Computed values

layered hexagonal Al0.75Sc0.25N kept flat, O substituting on 6.25% of the anion sites, with vacancies on 2.08% of the cation sites compensating, pinned to the wurtzite polymorph's (0001) surface mesh, biaxial in-plane strain of -1%, cation disorder from a single Al35Sc12N45O3 SQS by HSE06 on r²SCAN+rVV10 geometries (remark: not checked against measurements) → valence-band maximum (VBM) position vs. that of the WZ film, with energies lined up at the anions 1.16 eV, ΔEc (conduction-band edge minus that of the wurtzite film, anion-referenced) -0.41 eV
(Mg, Zr) co-doped layered hexagonal GaN with 16.7% Mg and 16.7% Zr on the cation sites, layers held flat, pinned to the wurtzite polymorph's (0001) surface mesh, biaxial in-plane strain of -2%, cation disorder from a single Ga32Mg8Zr8N48 SQS by HSE06 on r²SCAN+rVV10 geometries (remark: not checked against measurements) → valence-band maximum (VBM) position vs. that of the WZ film, with energies lined up at the anions 0.35 eV, ΔEc (conduction-band edge minus that of the wurtzite film, anion-referenced) 0.14 eV
layered hexagonal (held flat) GaN with Mg on 16.7% of the cation sites and Si on 16.7% of the cation sites, clamped to the wurtzite phase's (0001) plane at +2% biaxial strain, one quasi-random Ga32Mg8Si8N48 cell by HSE06 on r²SCAN+rVV10 geometries (remark: not checked against measurements) → valence-band maximum (VBM) position vs. that of the WZ film, with energies lined up at the anions 0.33 eV, ΔEc (conduction-band edge minus that of the wurtzite film, anion-referenced) 0.30 eV